DFT results

formula, symmetry, case, theory, result
ScNaSSe, R3m, -, PBEsol, lowest zone-center optical phonon frequency (negative if imaginary) 91.63 cm-1
BaTa2As2O11, R-3m, -, MACE-MPA-0 (machine-learned potential), lowest zone-center optical phonon frequency (negative if imaginary) -58.90 cm-1
Sc3Sb2Se, Immm, -1.2% uniaxial strain along [100], HSE06, lowest zone-center optical phonon frequency (negative if imaginary) 65.68 cm-1
CSi3, P-6m2, -, PBEsol, lowest zone-center optical phonon frequency (negative if imaginary) 67.13 cm-1
Zr3IrCu2Zn3, P-62m, -, MACE-MPA-0 (machine-learned potential), lowest zone-center optical phonon frequency (negative if imaginary) 71.79 cm-1
Ti2CSi MAX phase, -, +1.5% biaxial strain parallel to (0001), PBEsol, lowest zone-center optical phonon frequency (negative if imaginary) 120.8 cm-1
Ba2LaTaO6, R-3, -, PBEsol, lowest zone-center optical phonon frequency (negative if imaginary) 32.09 cm-1; average electronic part of the relative permittivity 4.734; direction-averaged n(0) 2.176; birefringence Δn (ne − no) -0.032
PbGe13, I-4m2, -, PBEsol, lowest zone-center optical phonon frequency (negative if imaginary) 29.22 cm-1; orientation-averaged phonon thermal conductivity at 300 K 12.02 W/m·K; lattice thermal conductivity perpendicular to the c axis at 300 K 15.18 W/m·K; average κL at 300 K (isotopically pure) 12.83 W/m·K
AcAg2BSe3S, P1, -, HSE06, lowest zone-center optical phonon frequency (negative if imaginary) 16.63 cm-1
TiSi2C3, P63mc, +1% uniaxial strain along [0001], PBEsol, lowest zone-center optical phonon frequency (negative if imaginary) 46.61 cm-1; orientation-averaged phonon thermal conductivity at 300 K 115.5 W/m·K; lattice thermal conductivity perpendicular to the c axis at 300 K 149.2 W/m·K; lattice contribution to the c-axis thermal conductivity at 300 K 48.25 W/m·K; average κL at 300 K (isotopically pure) 129.3 W/m·K
CaBi, P63/mmc, -1.6% biaxial strain parallel to (0001), PET-OMat-S (machine-learned potential), lowest zone-center optical phonon frequency (negative if imaginary) 67.16 cm-1
SrHfCu4Al2, P-6m2, -, MACE-MPA-0 (machine-learned potential), lowest zone-center optical phonon frequency (negative if imaginary) 73.62 cm-1
LuCuSe2, R-3m, -, HSE06, lowest zone-center optical phonon frequency (negative if imaginary) 60.82 cm-1
CsAgAu2Se2, C2/m, -, PBEsol, lowest zone-center optical phonon frequency (negative if imaginary) 38.14 cm-1; average electronic part of the relative permittivity 6.196; direction-averaged n(0) 2.489
Ga3AlN3Sb, Cm, +2.4% biaxial strain parallel to (001), PET-OMat-S (machine-learned potential), lowest zone-center optical phonon frequency (negative if imaginary) 103.5 cm-1
alpha-MgCl2, R-3m, +3.6% shear strain between [1-100] and [11-20], rVV10, lowest zone-center optical phonon frequency (negative if imaginary) 148.6 cm-1
PbGe2, P-3m1, -, PBEsol, lowest zone-center optical phonon frequency (negative if imaginary) 26.40 cm-1
Sc4BiSb3, Cmmm, -, MACE-MPA-0 (machine-learned potential), lowest zone-center optical phonon frequency (negative if imaginary) 58.05 cm-1
AuAsCO, P21/m, -, HSE06+D3(BJ), lowest zone-center optical phonon frequency (negative if imaginary) 39.38 cm-1
KSc2FeO6, R-3, -, CHGNet 0.3.0+D3(BJ) (machine-learned potential), lowest zone-center optical phonon frequency (negative if imaginary) 39.47 cm-1
Cs4BaSr3Bi4, I-42m, +0.8% biaxial strain in the (001) plane, PBEsol, lowest zone-center optical phonon frequency (negative if imaginary) 23.73 cm-1
FePt2Zn, P4/mmm, -, PET-OMat-S (machine-learned potential), lowest zone-center optical phonon frequency (negative if imaginary) 75.35 cm-1
Y2PtCu, P4/mmm, -, PET-MAD-S 1.6 (machine-learned potential), lowest zone-center optical phonon frequency (negative if imaginary) 47.09 cm-1
MgNbGa2, P4/mmm, -, MACE-MPA-0 (machine-learned potential), lowest zone-center optical phonon frequency (negative if imaginary) 128.5 cm-1